Calculated properties

Within r2SCAN + spin-orbit coupling, Cu2HgSnTeS3 in Cm (remark: The undoped crystal's own electrons and holes change the coefficient by 10 μV/K or more up to 10¹⁹ per cm³ at 300 K, up to 10²⁰ at 600 K and up to 10²⁰ at 900 K, and the second set's often at heavier doping and lower temperature too. Those values, of which some even have their sign reversed, hang on the gap, and on giving electrons and holes the same relaxation time. r2SCAN usually makes a gap too narrow. HSE06 gives these bands a gap of 0.51 eV) is found to have a undoped conductivity over relaxation time (third, 300 K) of 0.47 ×10¹⁸ per Ω m s, a undoped conductivity over relaxation time (third, 600 K) of 1.7 ×10¹⁸ per Ω m s and a undoped conductivity over relaxation time (third, 900 K) of 3.7 ×10¹⁸ per Ω m s.
Within HSE06 + spin-orbit coupling, SrSnSeS in Pmm2 is found to have a undoped conductivity over relaxation time (c, 300 K) of 0.00013 ×10¹⁸ per Ω m s, a undoped conductivity over relaxation time (c, 600 K) of 0.030 ×10¹⁸ per Ω m s and a undoped conductivity over relaxation time (c, 900 K) of 0.23 ×10¹⁸ per Ω m s.
Within HSE06 + spin-orbit coupling, cubic Ag3 As1 O4 in P-43n is found to have a undoped conductivity over relaxation time (900 K) of 0.0060 ×10¹⁸ per Ω m s.
Within HSE06 + spin-orbit coupling, CdZnTe2 in R3m is found to have a undoped conductivity over relaxation time (900 K) of 0.00063 ×10¹⁸ per Ω m s.
Within HSE06 + spin-orbit coupling, tetragonal Hf1 La2 N2 S2 in I4/mmm is found to have a undoped conductivity over relaxation time (900 K) of 0.00028 ×10¹⁸ per Ω m s.
rhombohedral As1 Hg1 Sb1 in R3m was studied in r2SCAN + spin-orbit coupling (remark: The undoped crystal's own electrons and holes change the coefficient by 10 μV/K or more up to 10²¹ per cm³ at 300 K, up to 10²¹ at 600 K and up to 10²¹ at 900 K, and the second set's often at heavier doping and lower temperature too. Those values, of which some even have their sign reversed, hang on the overlap, and on giving electrons and holes the same relaxation time. r2SCAN can close a real gap. HSE06 gives these bands no gap), where its undoped conductivity over relaxation time (a, 300 K) equals 120 ×10¹⁸ per Ω m s, its undoped conductivity over relaxation time (a, 600 K) equals 120 ×10¹⁸ per Ω m s, its undoped conductivity over relaxation time (a, 900 K) equals 120 ×10¹⁸ per Ω m s, its undoped conductivity over relaxation time (c, 300 K) equals 160 ×10¹⁸ per Ω m s, its undoped conductivity over relaxation time (c, 600 K) equals 170 ×10¹⁸ per Ω m s and its undoped conductivity over relaxation time (c, 900 K) equals 170 ×10¹⁸ per Ω m s.
Within HSE06 + spin-orbit coupling, tetragonal Pd3 Pt1 S4 in P42/m is found to have a undoped conductivity over relaxation time (a, 600 K) of 0.0038 ×10¹⁸ per Ω m s, a undoped conductivity over relaxation time (a, 900 K) of 0.078 ×10¹⁸ per Ω m s, a undoped conductivity over relaxation time (c, 600 K) of 0.0070 ×10¹⁸ per Ω m s and a undoped conductivity over relaxation time (c, 900 K) of 0.15 ×10¹⁸ per Ω m s.
monoclinic Bi1 O4 Y1 in P21/c was studied in r2SCAN + spin-orbit coupling (remark: The undoped crystal's own electrons and holes change the coefficient by 10 μV/K or more up to 10¹⁸ per cm³ at 900 K, and the second set's often at heavier doping and lower temperature too. Those values hang on the gap, and on giving electrons and holes the same relaxation time. r2SCAN usually makes a gap too narrow. HSE06 gives these bands a gap of 2.29 eV; The holes are so heavy that they may hop rather than move in bands, which the calculation assumes), where its undoped conductivity over relaxation time (best conducting, 900 K) equals 0.0024 ×10¹⁸ per Ω m s, its undoped conductivity over relaxation time (second, 900 K) equals 0.0020 ×10¹⁸ per Ω m s and its undoped conductivity over relaxation time (third, 900 K) equals 0.0017 ×10¹⁸ per Ω m s.
Within r2SCAN + spin-orbit coupling, trigonal Au3 Rb1 Se2 in P-3m1 is found to have a undoped conductivity over relaxation time (900 K) of 0.0014 ×10¹⁸ per Ω m s.
Within r2SCAN + spin-orbit coupling, Ag2ZnSnTeS3 in Cm (remark: The undoped crystal's own electrons and holes change the coefficient by 10 μV/K or more up to 10¹⁹ per cm³ at 600 K and up to 10²⁰ at 900 K, and the second set's often at heavier doping and lower temperature too. Those values, of which some even have their sign reversed, hang on the gap, and on giving electrons and holes the same relaxation time. r2SCAN usually makes a gap too narrow. HSE06 gives these bands a gap of 0.89 eV) is found to have a undoped conductivity over relaxation time (best conducting, 300 K) of 0.0035 ×10¹⁸ per Ω m s, a undoped conductivity over relaxation time (best conducting, 600 K) of 0.28 ×10¹⁸ per Ω m s, a undoped conductivity over relaxation time (best conducting, 900 K) of 1.4 ×10¹⁸ per Ω m s, a undoped conductivity over relaxation time (second, 300 K) of 0.0025 ×10¹⁸ per Ω m s, a undoped conductivity over relaxation time (second, 600 K) of 0.21 ×10¹⁸ per Ω m s and a undoped conductivity over relaxation time (second, 900 K) of 1.0 ×10¹⁸ per Ω m s.
Within HSE06 + spin-orbit coupling, monoclinic Au2 P3 in C2/m is found to have a undoped conductivity over relaxation time (third, 300 K) of 0.89 ×10¹⁸ per Ω m s, a undoped conductivity over relaxation time (third, 600 K) of 1.6 ×10¹⁸ per Ω m s and a undoped conductivity over relaxation time (third, 900 K) of 2.6 ×10¹⁸ per Ω m s.
tetragonal Ag2 Cd1 O4 in I41/a was studied in r2SCAN + spin-orbit coupling (remark: The undoped crystal's own electrons and holes change the coefficient by 10 μV/K or more up to 10¹⁹ per cm³ at 900 K, and the second set's often at heavier doping and lower temperature too. Those values, of which some even have their sign reversed, hang on the gap, and on giving electrons and holes the same relaxation time. r2SCAN usually makes a gap too narrow. HSE06 gives these bands a gap of 2.15 eV; The holes are so heavy that they may hop rather than move in bands, which the calculation assumes), where its undoped conductivity over relaxation time (600 K) equals 0.00041 ×10¹⁸ per Ω m s and its undoped conductivity over relaxation time (900 K) equals 0.022 ×10¹⁸ per Ω m s.